formula, symmetry, system, theory, remark, result, measured
CdTaS₂ (cadmium tantalum sulfide), P6₃/mmc, "wavelength: 633, thickness: 200", PBEsol, -, variation of reflectance R with polarisation at 633 nm 9 points, -
MgIn2Te3I2, P3m1, -, r²SCAN+rVV10, -, theoretical band gap 1.0 eV, -
CaY₂Zn₄Ge₂ (calcium yttrium zinc germanide), P3̄m1, -, r2SCAN, -, hyperbolic bandwidth 0.00 eV; CIELAB chroma C*_ab 1; CIE L* 74; a* value 0.00; yellowness (b*) 1; lowest plasma energy E_p over electric-field directions 3.36 eV, -
Ba3Zn2As2O2, C2/m, -, r2SCAN, -, ΔE_f -1.7 eV/atom, -
Pt3Ga7, Im-3m, -, "r²SCAN, for the best-conducting or the mean polarisation", above a zero of ε1 at 1.71 eV that is too damped to count, ħω_p of the lowest plasmon (most conductive polarisation or polarisation average) 14.89 eV, -
TiFeSb, F-43m, -, r2SCAN, -, root-mean-square Fermi speed ⟨v_F²⟩^(1/2) 4.15 10⁵ m/s; majority-spin plasma frequency squared minus minority-spin plasma frequency squared -9.2 eV², -
2H-plumbous iodide, -, -, r2SCAN, -, density 5.64 g/cc; decomposition energy ΔE_d (compound minus competing phases) -766 meV/atom; cohesive energy (E_coh) 2.54 eV/atom, "density = 6.2 g/cm³ (hexagonal, layered), cohesive energy = 2.02 eV per atom (heats of formation)"
CsBaP (cesium barium phosphide), P4/nmm, temperature: 300, "PET-OMAD, anharmonic (SCPH), static frequency at 300 K (on a structure that the potential relaxed and DFT didn't)", -, static-limit frequency of the softest q = 0 optical phonon at 300 K from SCPH with a machine-learned force field 25 cm-1, -
BiPa₂O₂ (bismuth protactinium oxide), I4/mmm, -, r2SCAN, -, net spin moment 0.6 μB/atom, -
Pd-Tl compound Pd₂Tl, P6₃/mmc, -, r2SCAN, -, volume 17 Å³ per atom, -
CaGaSi (calcium gallium silicide), P6̄m2, -, r2SCAN, -, planar-surface α_s 54 %; plasmonic figure of merit −ε′/ε″ at 250 nm 0.55; reflectance R at λ = 250 nm 54 %; daylight transmittance at a film thickness of 10 nm 43 %, -
PbMgF₆ (lead magnesium fluoride), R3̄, -, r2SCAN, -, net spin moment 0.0 μB/atom, -